Computed values

SevenNet-l3i5 (machine-learned potential) predicts that Y3Se2SF3 (space group R32) has an E_f of -2.9 eV per atom. HSE06 hybrid DFT predicts that rhombohedral AlIn4NSb4 (space group R3m) has an E_f of 0.1 eV per atom. HSE06 hybrid DFT predicts that monoclinic TiHgCu2SSe3 (space group Cm) has an E_f of -0.6 eV per atom. r2SCAN+SOC gives VWMo2Si8 (space group Pmmm) an E_f of -0.4 eV per atom. SCAN+rVV10 gives orthorhombic Al2ZrSi (space group Cmcm) an E_f of -0.5 eV per atom. DFT (PBEsol) gives SrSnS3 (space group R-3c) an E_f of -1.0 eV per atom. HSE06 hybrid DFT predicts that monoclinic ordered SrPdMnSi0.5Ge1.5 (space group C2) (remark: doubtful) has an E_f of -0.6 eV per atom. PET-MAD-S 1.6 (machine-learned potential) gives Fr2Li3I2Br3 (space group C2/m) an E_f of -1.8 eV per atom. r2SCAN+rVV10 predicts that tetragonal Zn2Pt4La (space group I4/mmm) has an E_f of -0.7 eV per atom. PET-OMat-S (machine-learned potential) gives BaSrMg2SeS3 (space group Pmm2) an E_f of -1.7 eV per atom. r2SCAN meta-GGA predicts that tetragonal Cd2RuZr3 (space group P4/mmm) has an E_f of -0.3 eV per atom. DFT-LDA gives tetragonal AlGaSrS4 (space group P4/nbm) an E_f of -1.4 eV per atom. r2SCAN meta-GGA predicts that rhombohedral Ga7P2As4Sb (space group R3m) has an E_f of -0.4 eV per atom. DFT (PBEsol) gives Au3Zn (space group Pm-3m) an E_f of -0.1 eV per atom. DFT (PBEsol) predicts that hexagonal SnInV4C2 (space group P-6m2) has an E_f of -0.4 eV per atom. r2SCAN+rVV10 gives trigonal Mo3S4Se2 (space group P3m1) an E_f of -0.7 eV per atom. r2SCAN+rVV10 gives NaFe2IO6 (space group R3) an E_f of -1.3 eV per atom. RPA@r2SCAN gives Ru2AgNi (space group P4mm) an E_f of 0.3 eV per atom. TM gives tetragonal TaZrSi (space group I4/mmm) an E_f of -0.8 eV per atom. AM05 gives cubic Au3Cr (space group Pm-3m) an E_f of 0.1 eV per atom. MACE-MPA-0 (machine-learned potential) gives tetragonal CaBa2SiO5 (space group P-42m) an E_f of -2.9 eV per atom. optB88-vdW predicts that monoclinic GaInS3 (space group P21/m) (remark: doubtful: it includes the strain energy of another functional's geometry) has an E_f of -0.7 eV per atom. r2SCAN meta-GGA gives La5Al (space group Cmmm) an E_f of -0.1 eV per atom. vdW-DF2 predicts that monoclinic Sn3Cd2O8 (space group C2/m) has an E_f of -1.5 eV per atom. r2SCAN meta-GGA predicts that hexagonal Ni6YP4 (space group P-6m2) has an E_f of -0.7 eV per atom. DFT-LDA gives tetragonal AlRh2Mo (space group P4/mmm) an E_f of -0.6 eV per atom. LAK gives trigonal Al5InN6 (space group P31m) (remark: doubtful: it includes the strain energy of another functional's geometry) an E_f of -1.3 eV per atom. RPA@r2SCAN predicts that orthorhombic ordered Sc0.25Ga0.25Al0.5N (space group Pmm2) has an E_f of -1.3 eV per atom. HSE06 hybrid DFT gives trigonal Cu3KO2 (space group P-3m1) an E_f of -0.8 eV per atom. rVV10 gives Li2TeBr6 (space group P-31m) an E_f of -1.2 eV per atom. HSE06 hybrid DFT predicts that trigonal Y3SbBi2 (space group P-3m1) has an E_f of -1.2 eV per atom. HSE06 hybrid DFT predicts that AgBSe2 (space group I-42d) (remark: doubtful: it includes the strain energy of another functional's geometry) has an E_f of -0.2 eV per atom.